a-SiO2 slab with 4.1 surface OH per nm², reaction O-[C3H9Si]* + Cu(hfac)2 → O-Cu(hfac)* + [C3H9Si]hfac (Cu(hfac)2 = bis(hexafluoroacetylacetonato)copper) at a full inhibitor layer of (dimethylamino)trimethylsilane (bound by SiMe3(NMe2) + H* → SiC3H9* + C2H7N; 2.8 per nm²), 1.45 nm² periodic slab model by rev-vdW-DF2//r²SCAN+rVV10 (remark: not checked against measurements; one patch of a glass that a learned potential made; the slab has a lower form) => apparent activation energy relative to the separated reactants 2.00 eV, reaction energy before product desorption, relative to the separated reactants 1.23 eV, energy of the separated products relative to the separated reactants 1.01 eV
a-HfO2 slab with 6.7 surface OH per nm², reaction O-H* + HfCl4 → O-HfCl3* + HCl at a full inhibitor layer of methanethiol (bound by MeSH + OH* → CH3S* + H2O; 3.3 per nm²), 1.19 nm² periodic slab model by rev-vdW-DF2//r²SCAN+rVV10 (remark: not checked against measurements; one patch of a glass that a learned potential made) => apparent activation energy relative to the separated reactants -0.76 eV, activation barrier from the adsorbed state 0.51 eV, ETS(inhibited) − ETS(uninhibited), each at its best site 0.56 eV, reaction energy before product desorption, relative to the separated reactants -1.19 eV, energy of the separated products relative to the separated reactants -0.76 eV
bare Cu(111), reaction C2H2N3* + H2 → triazole + H* at a full inhibitor layer of 1,2,4-triazole (bound by triazole → C2H2N3* + ½ H2; 5.4 per nm²), 1.48 nm² cell by optB88-vdW//r²SCAN+rVV10 (remark: r2SCAN+rVV10 missed its lab check on layers' densities and losses; a higher saddle may lie on the way; a lower path may exist; an unconfirmed saddle) => apparent activation energy relative to the separated reactants 0.96 eV, largest barrier from any local minimum along the path 0.66 eV
clean (110) surface of tungsten, reaction [C4H9S]* + Mo(C6H6)2 → [C4H9S]Mo(C6H6)* + C6H6 at a full inhibitor layer of butanethiol (bound by BuSH → C4H9S* + ½ H2; 6.1 per nm²), 1.48 nm² periodic slab model by optB88-vdW//r²SCAN+rVV10 (remark: not checked against measurements; a structure isn't fully relaxed; from a constrained structure, not a true saddle) => apparent activation energy relative to the separated reactants 8.74 eV
clean (0001) surface of ruthenium, reaction C6H18NSi2* + H2 → SiMe3(NHSiMe3) + H* at a full inhibitor layer of hexamethyldisilazane (bound by SiMe3(NHSiMe3) → Si2C6H18N* + ½ H2; 1.9 per nm²), 1.57 nm² periodic slab model by r²SCAN+rVV10 (remark: this method missed its lab check on layers' densities and losses; a barrierless path may exist; a higher saddle may lie on the way) => apparent activation energy relative to the separated reactants 0.10 eV, largest barrier from any local minimum along the path 1.30 eV
clean TiN(100) surface, reaction RuCpEt(CO)2 → Ru(C5H5)(CO)2* + Et* (RuCpEt(CO)2 = dicarbonyl(cyclopentadienyl)(ethyl)ruthenium) at a full inhibitor layer of butanethiol (bound by BuSH → C4H9S* + ½ H2; 5.6 per nm²), less one molecule per cell,, 1.78 nm² periodic slab model by optB88-vdW//r²SCAN+rVV10 (remark: not checked against measurements; from a constrained structure, not a true saddle; the inhibitors move aside, over an unknown barrier; the reference layer relaxed to a lower form) => apparent activation energy relative to the separated reactants 3.33 eV, ETS(inhibited) − ETS(uninhibited), each at its best site 3.63 eV